Computed values

face-centered tetragonal In, +2% uniaxial strain along [100] by GGA-PBE (remark: doubtful) -> strain energy per atom 0.115 meV/atom
AlBN2 [R3m], +3% biaxial strain in the (0001) plane by PET-OMat-S (machine-learned potential) -> strain energy per atom 24.62 meV/atom, average in-plane normal stress (+ tensile, − compressive) 15.05 GPa